{"formula": "BN", "sg": "F-43m", "case": "Fe on B's site, charge -1, spin 2, about D2d symmetry, nucleus: B with 4 N at 1.51 to 1.59 Å, 2.59 Å from the atom with the most spin, mean of 4 alike", "xc": "HSE06 hybrid DFT", "remark": "in a test radical the isotropic part was over 25% off the all-electron value", "¹¹B Fermi contact term A_iso [MHz]": 2.66, "¹¹B anisotropic hyperfine constant b (A∥ = a + 2b) [MHz]": 1.28}